When Bi at the Σ13 (431)[-111] STGB in fcc Cu (one solute per 0.98 nm² of boundary area) is calculated with DFT (PBEsol) (remark: only its sign in r2SCAN was checked against measurements), the Rice-Wang strengthening energy per solute atom (positive = strengthening, negative = embrittling), solute in its most stable site on either fracture surface is -1.60 eV.
We ran r2SCAN meta-GGA on an C interstitial at the coincidence-lattice interface between Al₃Sc(111) and N-terminated wurtzite AlN(000-1) (area per solute 1.16 nm², supercell with 4:13 surface cells, rotation angle 13.9°, in-plane strains in AlN of 3.2% and 3.2%) (remark: this method missed its lab check; an idealized interface, with no sites tried inside the AlN; the conductor would break within itself first; the fracture surfaces are metastable; includes a transfer of charge that parted faces wouldn't have) and found that its solute-induced change in the work of separation per solute atom in the Rice-Wang model, solute on the AlN side after fracture (negative = embrittling) is -0.71 eV and its solute-induced change in the work of separation per unit area, with the solute left on the AlN fracture surface is -0.10 J m-2.
When indium at the coincidence-lattice interface between Cu(111) and the N-terminated (000-1) face of wurtzite-structure AlN (area per solute 0.72 nm², supercell with 13:9 surface cells, rotation angle 13.9°, in-plane strains in AlN of -2.2% and -2.2%) is calculated with RPBE (remark: the same calculation in r2SCAN missed its lab check; an idealized interface, with no sites tried inside the AlN; the cell's two interfaces act on each other across the thin layer; the fracture surfaces are metastable; the conductor would break within itself first; includes a transfer of charge that parted faces wouldn't have), the solute-induced change in the work of separation per solute atom in the Rice-Wang model, solute on the AlN side after fracture (negative = embrittling) is -1.58 eV.
When substitutional Zn on Cu sites at the (112)[1-10] symmetric tilt grain boundary of θ-phase CuAl₂ (one solute per 0.83 nm² of boundary area) is calculated with r2SCAN meta-GGA (remark: not checked against measurements; the fracture surfaces are metastable), the Rice-Wang ΔW_sep per solute, no solute migration to a better surface site after cleavage (< 0 embrittling) is -0.24 eV, the ΔW_sep per unit area, no solute redistribution after cleavage is -0.05 J m-2 and the surface binding energy of the solute with respect to a substitutional site in bulk CuAl₂, solute left in place on cleavage, negative for binding is -0.38 eV.
We ran DFT (PBEsol) on Ge segregant at the coincidence interface between Rh(111) and β-Si₃N₄(0001) (area per solute 1.56 nm², supercell with 25:3 surface cells, rotation angle 30°, in-plane strains in Si₃N₄ of 2% and 2%) (remark: the same calculation in r2SCAN missed its lab check; an idealized interface, with no sites tried inside the Si3N4; the fracture surfaces are metastable; includes a transfer of charge that parted faces wouldn't have) and found that its solute-induced change in the work of separation per solute atom in the Rice-Wang model, solute on the Si₃N₄ side after fracture (negative = embrittling) is 1.68 eV.
When grain-boundary La in bcc Mo, S3 (111)[1-10] symmetric tilt boundary (one solute per 0.69 nm² of boundary area) is calculated with DFT (PBEsol) (remark: only its sign in r2SCAN was checked against measurements), the Rice-Wang strengthening energy per solute atom (positive = strengthening, negative = embrittling), solute in its most stable site on either fracture surface is -3.13 eV.
When B at the coincidence interface of Cu(111) with Ta-terminated trigonal Ta2N(0001) (one solute atom per 0.72 nm², matched at 13:9 surface cells, rotated by 13.9°, Ta2N strained by -1.2% and -1.2%) is calculated with r2SCAN meta-GGA (remark: this method missed its lab check; an idealized interface, with no sites tried inside the Ta2N; the conductor would break within itself first), the solute-induced change in the work of separation per solute atom in the Rice-Wang model, solute on the Ta₂N side after fracture (negative = embrittling) is 0.15 eV and the solute-induced change in the work of separation per unit area, with the solute left on the Ta₂N fracture surface is 0.03 J m-2.
When Fe at the coincidence interface of Mo(110) with bcc Ta(110) (one solute atom per 0.63 nm², matched at 9:8 surface cells, rotated by 19.5°, Ta strained by 1.1% and 1.1%) is calculated with DFT (PBEsol) (remark: the same calculation in r2SCAN missed its lab check; an idealized interface, with no sites tried inside the Ta; an atom of the conductor has entered the other material), the Rice-Wang embrittlement energy per solute atom, signed negative for embrittlers and positive for cohesion enhancers, solute ending up on the Ta fracture surface is -0.13 eV.
We ran DFT (PBEsol) on Mn substituting for Si at the coincidence interface of tetragonal WSi₂(110) with Ti-terminated TiN(111) (area per solute 0.71 nm², supercell with 4:9 surface cells, rotation angle 0.2°, in-plane strains in TiN of 1.2% and 0.4%) (remark: the same calculation in r2SCAN missed its lab check; an idealized interface, with no sites tried inside the TiN; the conductor would break within itself first) and found that its solute-induced change in the work of separation per solute atom in the Rice-Wang model, solute on the TiN side after fracture (negative = embrittling) is 1.66 eV.
When Mn at the Mo/TiN coincidence phase boundary, (110) plane of Mo against the N-terminated (111) plane of TiN (area per solute 0.98 nm², supercell with 14:13 surface cells, rotation angle 0.8°, in-plane strains in TiN of 0.2% and -2.7%) is calculated with r2SCAN meta-GGA (remark: this method missed its lab check; an idealized interface, with no sites tried inside the TiN; the fracture surfaces are metastable), the Rice-Wang embrittlement energy per solute atom, signed negative for embrittlers and positive for cohesion enhancers, solute ending up on the Mo fracture surface is -0.64 eV and the ΔW_sep (solute on the Mo fracture surface) is -0.10 J m-2.
When S at the coincidence interface of Ir(111) with N-terminated wurtzite AlN(000-1) (one solute atom per 0.77 nm², matched at 4:3 surface cells, rotated by 30°, AlN strained by 1% and 1%) is calculated with DFT (PBEsol) (remark: the same calculation in r2SCAN missed its lab check; an idealized interface, with no sites tried inside the AlN; the fracture surfaces are metastable; includes a transfer of charge that parted faces wouldn't have), the solute-induced change in the work of separation per solute atom in the Rice-Wang model, solute on the AlN side after fracture (negative = embrittling) is -2.19 eV.
We ran r2SCAN meta-GGA on O_i at the CoSi₂(111)/3C-SiC(111) CSL interface (both surfaces Si-terminated) (area per solute 1.10 nm², supercell with 9:13 surface cells, rotation angle 13.9°, in-plane strains in SiC of 1.5% and 1.5%) (remark: this method missed its lab check; an idealized interface, with no sites tried inside the SiC; includes a transfer of charge that parted faces wouldn't have) and found that its solute-induced change in the work of separation per solute atom in the Rice-Wang model, solute on the SiC side after fracture (negative = embrittling) is -0.70 eV and its solute-induced change in the work of separation per unit area, with the solute left on the SiC fracture surface is -0.10 J m-2.
When tantalum at the Σ5 (210)[001] symmetric tilt grain boundary in bcc tungsten (one solute per 0.90 nm² of boundary area) is calculated with RPBE (remark: only its sign in r2SCAN was checked against measurements), the Rice-Wang ΔW_sep per solute, no solute migration to a better surface site after cleavage (< 0 embrittling) is 0.10 eV.
We ran DFT (PBEsol) on silicon on Ir sites in the IrAl(110) / Ta-terminated WC-type TaN(0001) coincidence interface (area per solute 1.14 nm², supercell with 9:16 surface cells, rotation angle 5.9°, in-plane strains in TaN of -0.4% and -4.2%) (remark: the same calculation in r2SCAN missed its lab check; an idealized interface, with no sites tried inside the TaN; the conductor would break within itself first) and found that its solute-induced change in the work of separation per solute atom in the Rice-Wang model, solute on the TaN side after fracture (negative = embrittling) is -0.69 eV.
We ran RPBE on substitutional Si on a Ni site at the metastable NiAl(110)/N-terminated wurtzite AlN(000-1) coincidence interface (area per solute 0.93 nm², supercell with 8:11 surface cells, rotation angle 12.4°, in-plane strains in AlN of 3.7% and -2.7%) (remark: the same calculation in r2SCAN missed its lab check; an idealized interface, with no sites tried inside the AlN; the clean interface may be only metastable; the conductor would break within itself first; the fracture surfaces are metastable) and found that its solute-induced change in the work of separation per solute atom in the Rice-Wang model, solute on the NiAl side after fracture (negative = embrittling) is -0.52 eV.
When B replacing Si at the Σ3 (111)[1-10] symmetrical tilt grain boundary in C1 NiSi₂ (one solute per 0.88 nm² of boundary area) is calculated with DFT (PBEsol) (remark: not checked against measurements), the Rice-Wang strengthening energy per solute atom (positive = strengthening, negative = embrittling), solute in its most stable site on either fracture surface is -0.35 eV.
We ran DFT (PBEsol) on Sb substituting for Si at the coincidence interface of Pnma NiSi(010) with Ta-terminated WC-type TaN(0001) (one solute atom per 1.42 nm², matched at 5:19 surface cells, rotated by 7.4°, TaN strained by 3.5% and -3%) (remark: the same calculation in r2SCAN missed its lab check; an idealized interface, with no sites tried inside the TaN; the conductor would break within itself first) and found that its solute-induced change in the work of separation per solute atom in the Rice-Wang model, solute on the NiSi side after fracture (negative = embrittling) is -1.62 eV.
We ran r²SCAN+rVV10 on nitrogen at the coincidence interface joining Mo(110) to a graphene bilayer (1 solute per 1.12 nm², 16:22 surface-cell coincidence, twist 6.2°, graphene strain -0.1% and -2.6%) (remark: the same calculation in r2SCAN missed its lab check; an idealized interface, with no sites tried inside the graphene; may not be fully relaxed) and found that its Rice-Wang strengthening energy η per solute atom (η < 0 for embrittlement, solute on the graphene side after separation) is 5.22 eV and its ΔW_sep per area, solute on the graphene fracture surface is 0.75 J m-2.
We ran DFT (PBEsol) on P at the coincidence interface of Cu(111) with Ti(0001) (one solute atom per 0.66 nm², matched at 4:3 surface cells, rotated by 30°, Ti strained by -0.6% and -0.6%) (remark: the same calculation in r2SCAN missed its lab check; an idealized interface, with no sites tried inside the Ti; the conductor would break within itself first) and found that its Rice-Wang embrittlement energy per solute atom, signed negative for embrittlers and positive for cohesion enhancers, solute ending up on the Ti fracture surface is -1.32 eV.
When Mn at the Σ3 (111)[1-10] symmetric tilt grain boundary in fcc Ir (one solute atom per 0.77 nm²) is calculated with r2SCAN meta-GGA (remark: only its sign was checked against measurements), the Rice-Wang ΔW_sep per solute, no solute migration to a better surface site after cleavage (< 0 embrittling) is -0.07 eV and the ΔW_sep per unit area, no solute redistribution after cleavage is -0.01 J m-2.
We ran RPBE on Cl substituting for Cu at the coincidence interface of Al-terminated θ-CuAl2(001) with N-terminated WC-type TaN(0001) (one solute atom per 1.08 nm², matched at 3:15 surface cells, rotated by 15°, TaN strained by 0.1% and -3.7%) (remark: the same calculation in r2SCAN missed its lab check; an idealized interface, with no sites tried inside the TaN; the fracture surfaces are metastable; may depend strongly on the coverage; the conductor would break within itself first) and found that its solute-induced change in the work of separation per solute atom in the Rice-Wang model, solute on the CuAl₂ side after fracture (negative = embrittling) is -1.85 eV.
We ran RPBE+D4 on copper at the coincidence interface joining Ir(111) to a graphene bilayer (1 solute per 0.83 nm², 13:16 surface-cell coincidence, twist 13.9°, graphene strain -0.5% and -0.5%) (remark: the same calculation in r2SCAN missed its lab check; an idealized interface, with no sites tried inside the graphene) and found that its Rice-Wang embrittlement energy per solute atom, signed negative for embrittlers and positive for cohesion enhancers, solute ending up on the Ir fracture surface is -0.05 eV.
When P replacing Ru at the Σ7 (321) symmetric tilt boundary about [-111] in CsCl-type RuAl (one solute per 1.00 nm² of boundary area) is calculated with RPBE (remark: not checked against measurements), the Rice-Wang strengthening energy per solute atom (positive = strengthening, negative = embrittling), solute in its most stable site on either fracture surface is -1.52 eV.
When interstitial B at the Si-terminated CoSi₂(111)–Ta-terminated WC-type TaN(0001) coincidence boundary (area per solute 0.86 nm², supercell with 7:12 surface cells, rotation angle 10.9°, in-plane strains in TaN of -2.2% and -2.2%) is calculated with DFT (PBEsol) (remark: the same calculation in r2SCAN missed its lab check; an idealized interface, with no sites tried inside the TaN; it's nearly two separate defects in one place; on the faces it's nearly two separate defects; the conductor would break within itself first), the solute-induced change in the work of separation per solute atom in the Rice-Wang model, solute on the CoSi₂ side after fracture (negative = embrittling) is 0.35 eV.